Computed values

- *Ta(CH3)(NH2)Cl2 + *H → *Ta(NH2)Cl2 + *CH4 step over N-terminated ε-phase TaN(10-11): optB88-vdW//rev-vdW-DF2 (remark: the same calculation in rev-vdW-DF2 missed its lab check; a lower path, on which other bonds change too, may exist; a much lower path may exist) activation barrier from the separately adsorbed reactants 1.76 eV
- polar orthorhombic (space group No. 29) ZrO2 co-substituted with La (6.25% of cation sites) and Ti (3.12% of cation sites) plus compensating O-site vacancies (1.56% of O sites), stress-free, one quasi-random Zr29La2TiO63 cell, uniform polarization reversal with the polar and spacer layers swapping roles: LDA (remark: not checked against measurements) switching barrier 19.6 meV per formula unit, energy of the reversed state relative to the start, with the dopants left in place 1.8 meV per formula unit, spontaneous polarization (half the charge switched along c) 49.2 μC/cm²
- amorphous InGaZnO4, Zn atom (with a share of the trapped electrons; neighbours O at 1.99, 2.02 and 2.03 Å; nearest metal In at 2.55 Å; 5.51 Å from the defect) at interstitial H (charge -1; as a hydroxyl; nearest metals Zn at 2.5 Å, Ga at 2.6 Å, Ga at 2.6 Å, Zn at 2.7 Å and In at 3.0 Å): HSE06 ΔSCF on r2SCAN geometries (remark: not checked against measurements; a learned potential made the glass; it may ionize in a larger cell; metals trap two of the electrons, and in HSE06 such forms are almost never as stable as charge +1; includes a lasting rearrangement of the glass; without the cell's charged background, about 0.2 eV higher per unit of positive charge) core-level Zn 2p binding-energy shift (relative to its element's mean in the defect-free film) -0.10 eV
- non-crystalline Ga2O3, Ga atom (neighbours O at 1.82, 1.84, 1.89 and 2.02 Å; nearest metal Ga at 2.77 Å; 2.45 Å from the defect) at an O vacancy (charge +2; the missing O was bonded to 3 Ga; nearest metals Ga at 2.4 Å, Ga at 2.4 Å, Ga at 3.0 Å, Ga at 3.2 Å and Ga at 3.5 Å): LAK on r2SCAN geometries (remark: such values missed their lab check; a learned potential made the glass; includes a lasting rearrangement of the glass) quadrupole coupling C_Q of ⁷¹Ga 48.6 MHz, field-gradient asymmetry η 0.50
- decomposition of chemisorbed or physisorbed CH3N(CH2)CH3 to surface-bound CH3N(CH2)CH2 and H on Al/Sc-terminated Al3Sc(111): RPBE//rev-vdW-DF2 (remark: not checked against measurements) reaction energy (each species adsorbed separately) 0.07 eV
- substitutional N at the O site in a-InGaZnO with In:Ga:Zn = 2:3:1, at an O site originally bonded to Ga at 1.83 Å, In at 2.01 Å, In at 2.33 Å, Fermi level at the conduction band minimum, against ½N2 and ½O2: DD-PBE0 (remark: a learned potential made the glass; not checked against measurements, and a related check on crystals missed; a single hole may be bound too weakly; one site in one model) formation energy (charge 0) 4.50 eV
- gold [Fm-3m, No. 225], hop of a single Ag impurity into an adjacent Au vacancy, 2.92 Å jump with fractional vector 0, 0.5, 0.5: r2SCAN (remark: not checked against measurements) energy barrier 0.50 eV
- O interstitial near the amorphous Al2O3/amorphous InGaZnO4 interface, 5.0 Å into the amorphous Al2O3 from interface 2, bonded to 2 Al + 1 O at charge 0, bonded to 3 Al at charge -2: HSE06 (remark: one site in one model; a metastable level; not converged with the cell's size; this method missed its lab check) transition level above valence band of amorphous InGaZnO4 (0/-1) 2.41 eV, transition level below conduction band of amorphous InGaZnO4 (0/-1) 0.21 eV, transition level above valence band of amorphous Al2O3 (0/-1) 2.11 eV, transition level below conduction band of amorphous Al2O3 (0/-1) 3.33 eV, transition level above valence band of amorphous InGaZnO4 (-1/-2) 1.86 eV, transition level below conduction band of amorphous InGaZnO4 (-1/-2) 0.77 eV